Calculated properties

| Crystal | Symmetry | System | Functional | Remark | Result |
|---|---|---|---|---|---|
| ordered AlP₀.₅As₀.₅ | Pca2₁, #29 | (100)-oriented surface, 10.2 Å thick layer | DFT (LDA) | - | calculated bandgap energy 1.33 eV |
| AuNi₃Sb₈ | R3̄, #148 | (0001)-oriented surface, 10.9 Å thick layer | DFT (r2SCAN) | - | WF 4.50 eV |
| CsRb4Br5 | Immm | (010) surface, 10.4 Å film | r2SCAN+D4+SOC | doubtful: it includes the strain energy of another functional's geometry | surface formation energy 0.13 J/m2 |
| Rb2LiRhH6 | P-3m1 | (11-20) surface, 5.9 Å film | r2SCAN+D3(BJ) | - | surface formation energy 0.42 J/m2 |
| ZnZr₃O | Cmcm, #63 | (110)-oriented surface, 9.7 Å thick layer | SevenNet-0 (machine-learned potential) | - | surface formation energy 1.04 J/m2 |
| Ti₄MgO₈ | F4̄3m, #216 | (001)-oriented surface, 12.6 Å thick layer | hybrid DFT (HSE06) | - | WF 3.07 eV |
| Ni₅Rh₄ | I4/mmm, #139 | - | DFT (PBEsol) | - | shear sound speed (polycrystalline) 3.280 km s⁻¹; elastic Debye temperature θD 477.2 K |
| Zr6AlO | R-3 | - | DFT (r2SCAN) | - | lattice constant a 8.476 Å; c 7.647 Å; density 6.181 g/cm3; mean NN distance 2.374 Å; average nearest-neighbor distance around Al (CN = 12) 3.141 Å |
| GaZn₄Ba₅ | P4/mmm, #123 | (110)-oriented surface, 11.3 Å thick layer | r2SCAN+SOC | - | mean density of states in a window of roughly ±0.2 eV centred on EF 0.832 states/eV per atom |
| Sn₃HfS₆Se₂ | C2/m, #12 | neutral interstitial F atom, 24-atom simulation cell, with respect to the elemental phases | hybrid DFT (HSE06) | doubtful: it includes the strain energy of another functional's geometry | formation energy -1.89 eV |
| In5AlP2As4 | P3m1 | Te substituting for P (next to 3 Al and 1 In), 1 in 8 | OFR2 | - | calculated HOMO-LUMO gap 0.000 eV |
| monoclinic CoPb₂TeO₆ | C2/m, #12 | Cr on the Co site, substitution level 1/4 | DFT (PBEsol) | - | total magnetic moment per cell 11.07 μ_B; maximum spin magnetic moment on a single atom 2.467 μ_B |
| BiPd₃ | Pmma, #51 | - | DFT (r2SCAN) | - | formation enthalpy -0.24 eV/atom |
| Au₇Pd₃ | C2/m, #12 | - | hybrid DFT (HSE06) | - | formation enthalpy -0.12 eV/atom |
| GaZnTi₆ | Pm3̄, #200 | - | DFT (r2SCAN) | - | lattice constant a 5.046 Å; density 5.458 g/cm3; mean NN distance 2.589 Å; average nearest-neighbor distance around Ga (CN = 12) 2.823 Å |
| U2N2Te | I4/mmm | (101) surface, 11.0 Å film | hybrid DFT (HSE06) | doubtful | calculated bandgap energy 1.31 eV |
| MoV₂Nb₈ | - | (100)-oriented film, slab thickness of about 8 Å, indexed in the ordered cell, V atoms nearest the surface replaced with Ti | hybrid DFT (HSE06) | - | WF 3.58 eV |
| langasite Ba₃Fe₃Si₂TaO₁₄ | - | neutral vacancy on the Fe sublattice, 46-atom host supercell | DFT (PBEsol) | not the ground state | total magnetic moment per cell 22 μ_B; maximum spin magnetic moment on a single atom 3.675 μ_B |
| ordered NbMo₀.₅W₀.₅B | Pm, #6 | - | vdW-DF-cx | - | mean density of states in a window of roughly ±0.4 eV centred on EF 0.350 states/eV per atom |
| Al₃CuAg | I4mm, #107 | (110)-oriented surface, 5.9 Å thick layer | DFT (PBEsol) | - | surface formation energy 1.26 J/m2 |
| Cu2SiS3 | - | (010) film, about 11 Å thick (on the ordered crystal's own axes), with Se for the outermost S | DFT (PBEsol) | - | calculated bandgap energy 0.17 eV |
| LaBS₃ | P2₁/m, #11 | (100)-oriented surface, 20.1 Å thick layer | DFT (LDA) | - | EA 4.24 eV |
| YNp3Sb4 | Pm-3m | - | DFT (LDA) | - | net spin moment 1.47 μB per atom |
| Fr2CrSe2 | Ibam | Li substituting for Cr, 1 in 6 | mBEEF | doubtful: it includes the strain energy of another functional's geometry | energy of substitution -1.72 eV |